Computed values

| Compound | Space group | System | Theory | Remark | Result | measured |
|---|---|---|---|---|---|---|
| amorphous Al2O3 with 7.2 OH per nm² | - | reaction [C4H9O3P]H* + Hf(NMe2)4 → [C4H9O3P]Hf(NMe2)3* + HNMe2 (Hf(NMe2)4 = tetrakis(dimethylamido)hafnium) at a full inhibitor layer of butylphosphonic acid (bound by BuPO3H2 + OH* → PC4H10O3* + H2O; 5.4 per nm²), 1.11 nm² cell, gas at 10 Pa | transition-state theory on HSE06-D3(BJ)//r2SCAN+rVV10 | not checked against measurements; a chelated product may be lower; a product has no bond to the surface, and might desorb; one patch of a glass that a learned potential made; other bonds change too; the reference layer relaxed to a lower form; the slab has a lower form; with estimated vibrations | EA (Arrhenius) for volatile product desorption at 250 °C 0.52 eV; log10(k_des/s⁻¹) of the gaseous product at 250 °C 11.8 | - |
| t-HfO₂:Sc (P42/nmc) with 6.25% Sc on the cation sublattice and 1.56% charge-compensating V_O on the O sublattice | - | 0% biaxial strain relative to the polar phase's (111) plane, lowest-energy orientation for this phase, one Hf₃₀Sc₂O₆₃ SQS cell | DFT (r2SCAN) | not checked against measurements; the tetragonal cell is distorted, and is tetragonal only on average | average high-frequency dielectric constant ε∞ 4.68 | - |
| In_Ru in RuSi(110) (CsCl type, Ru/Si termination, depth 2.2 Å) | - | - | RPBE on rescaled rev-vdW-DF2 geometries | the same calculation in rev-vdW-DF2 missed its lab check on pure metals | substitution energy of In for Ru (In referenced to gas-phase InH₃ minus 3/2 H₂, Ru to solid Ru) 1.81 eV; seg. energy (ref. like site at depth 4.2 Å, negative favors this site) -0.90 eV | - |
| gaseous CuH | - | name: copper monohydride | ωB97X-D3(BJ) | - | r(Cu-H) 1.490 Å | - |
| diamond-cubic Ge | - | Au at a substitutional site, spin state with total moment 0 μB for defect charge +1 and 1 μB for defect charge 0 | DFT (r2SCAN) | the spin is unsure; depends on the cell's size; this method missed its lab check | (+/0) charge transition level above the VBM 0.05 eV; (+/0) charge transition level below the CBM 0.39 eV | Ge (Fd-3m): defect level above the valence band 0.053 eV (for Au, donor), defect level below the conduction band 0.7 eV (for Au, donor) |
| (2×1)-reconstructed Si₀.₅Ge₀.₅(100) surface with each dimer atom terminated by one chlorine atom | - | etch step (*Si)GeCl3 → *SiCl + GeCl2(g) (GeCl2 leaving; once the site has reacted with 2 HCl), Ge–Cl = 2.15/2.16/2.16 Å and Ge–Si = 2.45 Å at the reacting Ge before scission of its 2.16 and 2.45 Å bonds, 1.22 nm² supercell | HSE06-D3(BJ)//r2SCAN+rVV10 with a ωB97M-V cluster correction | r2SCAN+rVV10 missed its lab check on barriers; includes the strain of a crowded layer; may include the relief of strain in an etched pit; one random arrangement of the alloy | ΔE‡_rev (adsorbed products → TS) 1.31 eV | - |
| Li₅Sn₂ intermetallic | #166 | r2SCAN-optimized geometry | DFT (r2SCAN) | - | resistivity–mean free path product for transport along a, constant-λ approximation 23.6 ×10⁻¹⁶ Ω m²; ρ₀λ product along c (constant mean free path approximation) 27.8 ×10⁻¹⁶ Ω m²; ratio λ/⟨σ⟩ of mean free path to direction-averaged conductivity (constant λ) 24.9 ×10⁻¹⁶ Ω m² | - |
| gas-phase ion-pair formation e⁻ + GeMe2Br → GeMe2⁺ + Br⁻ + e⁻ | - | - | PBE0-D3(BJ)//ωB97X-D3(BJ) | not checked against measurements | thermodynamic threshold (T = 0 K) 7.18 eV | - |
| the reaction AlO* → Al* + O* on Mo(111) | - | - | harmonic transition-state theory on optB88-vdW//rev-vdW-DF2 | the same calculation in rev-vdW-DF2 missed its lab check on barriers; the barrier may be too low, as DFT didn't follow the whole path | lg(k_fwd/s⁻¹) at 200 °C 5.2; lg(k_fwd/s⁻¹) at 300 °C 6.6; lg(k_fwd/s⁻¹) at 400 °C 7.5; 300 °C reverse rate constant per site at unit coverages, log10(k/s⁻¹) 7.3 | - |
| a random hcp Ru0.667W0.333 alloy | - | - | DFT (r2SCAN) | - | a 2.744 Å; lattice constant c 4.394 Å; average Ru-Ru nearest-neighbor distance 2.718 Å; ⟨r_Ru-W⟩, mean bond length 2.721 Å; average W-W nearest-neighbor distance 2.792 Å | - |
| gaseous FeMe | - | name: methyliron | ωB97M-V//ωB97X-D3(BJ) | - | ground-state multiplicity 4 | - |
| H–Si(100)(2×1) with one Si–H bond per dimer atom | - | C atom (in C6H10; bonded to 2 C, and to Si of the surface; one of 2 alike) of reacted 3-hexyne (inserted into a surface Si-Si bond), surface concentration Γ = 0.85 nm⁻² | r2SCAN ΔSCF on r2SCAN+rVV10 geometries | other products may be lower | C 1s XPS binding energy referred to the vacuum level of the surface before adsorption and calibrated to a single measured peak 288.43 eV | - |
| amorphous SiO2 with one OH group to six Si (modelled as Si36O75H6) | - | reaction Si-OH + H2 → Si-H + H2O of one molecule with one Si-OH bond, at one 1.62 Å bond picked for a low transition state, with the attacked Si bonded to 4 O, and the leaving O to 1 H and 1 Si at an angle of 114° to the bond, with the molecule beside it, before it reacts | r2SCAN+rVV10 | the glass is a bond-switching model | Si···O separation of the attacked centre and the leaving atom 1.62 Å; Si···H separation of the attacked centre and the guest molecule's attacking atom 3.60 Å; d(H_attacking–H_transferred) 0.75 Å; distance of the transferred hydrogen atom from the leaving oxygen atom 3.63 Å | - |
| an isolated pair of neutral Sr and Cs atoms | - | lowest electronic state found | scalar-relativistic r2SCAN | - | energy of the HOMO with the atoms 0.35 Å apart -4.38 eV; energy of the HOMO with the atoms 0.4 Å apart -3.80 eV; energy of the HOMO with the atoms 0.45 Å apart -3.49 eV; energy of the HOMO with the atoms 0.5 Å apart -4.62 eV; energy of the HOMO with the atoms 0.6 Å apart -3.63 eV; energy of the HOMO with the atoms 0.7 Å apart -2.84 eV | - |
| amorphous indium gallium zinc oxide with an atomic ratio of In:Ga:Zn = 1:1:4 | - | Zn atom (bonded to 4 O at 1.94 to 2.13 Å), defect-free, melt-quenched sample 1 | LAK on r2SCAN geometries | such values missed their lab check; a learned potential made the glass | nuclear quadrupole coupling constant C_Q of ⁶⁷Zn 18.2 MHz | - |
| gaseous GeCl2I⁻ | - | singlet, anion of: dichloroiodogermyl radical | ωB97X-D3(BJ) | - | Ge Hirshfeld charge 0.05 e; charge on each chlorine atom by Hirshfeld partitioning -0.34 e; I Hirshfeld charge -0.37 e | - |